Compound	Symmetry	System	Functional	Remark	Result
Cu₂Al₂Se₃S	C2, no. 5	electrons	HSE06 + spin-orbit coupling	-	highest power factor normalised by the relaxation time at 300 K with a Seebeck coefficient of magnitude no less than 100 microvolts per K 1.7 ×10¹⁰ W/(m K² s); highest power factor normalised by the relaxation time at 600 K with a Seebeck coefficient of magnitude no less than 100 microvolts per K 4.9 ×10¹⁰ W/(m K² s)
ZrP₂S₆	P4₂/m, no. 84	electrons	r2SCAN + spin-orbit coupling	-	highest power factor normalised by the relaxation time at 300 K with a Seebeck coefficient of magnitude no less than 100 microvolts per K 3.5 ×10¹⁰ W/(m K² s)
K₂AgNbS₄	Fddd, no. 70	holes	HSE06 + spin-orbit coupling	-	maximum S²σ/τ at 300 K 10 ×10¹⁰ W/(m K² s); maximum S²σ/τ at 600 K 24 ×10¹⁰ W/(m K² s); maximum S²σ/τ at 900 K 35 ×10¹⁰ W/(m K² s)
MgIn₂Se₂S₂	R-3m, no. 166	electrons	HSE06 + spin-orbit coupling	-	maximum S²σ/τ at 300 K 1.7 ×10¹⁰ W/(m K² s); maximum S²σ/τ at 600 K 4.6 ×10¹⁰ W/(m K² s); maximum S²σ/τ at 900 K 8.2 ×10¹⁰ W/(m K² s)
As₂Se₂S	R3m, no. 160	electrons	HSE06 + spin-orbit coupling	-	highest power factor normalised by the relaxation time at 300 K with a Seebeck coefficient of magnitude no less than 100 microvolts per K 10 ×10¹⁰ W/(m K² s)
Sr3(AsO4)2	R-3m	holes	HSE06 + spin-orbit coupling	-	maximum S²σ/τ at 300 K 17 ×10¹⁰ W/(m K² s); maximum S²σ/τ at 600 K 28 ×10¹⁰ W/(m K² s); maximum S²σ/τ at 900 K 31 ×10¹⁰ W/(m K² s)
Ag₂MgSiTe₄	I-42m, no. 121	electrons	r2SCAN + spin-orbit coupling	The undoped crystal's own electrons and holes change the coefficient by 10 μV/K or more up to 10¹⁸ per cm³ at 900 K, and the second set's often at heavier doping and lower temperature too. Those values hang on the gap, and on giving electrons and holes the same relaxation time. r2SCAN usually makes a gap too narrow. HSE06 gives these bands a gap of 1.22 eV	highest power factor normalised by the relaxation time at 300 K with a Seebeck coefficient of magnitude no less than 100 microvolts per K 5.5 ×10¹⁰ W/(m K² s)
TiS₅	Cmcm, no. 63	holes	HSE06 + spin-orbit coupling	-	maximum S²σ/τ at 300 K 11 ×10¹⁰ W/(m K² s); maximum S²σ/τ at 600 K 11 ×10¹⁰ W/(m K² s); maximum S²σ/τ at 900 K 19 ×10¹⁰ W/(m K² s)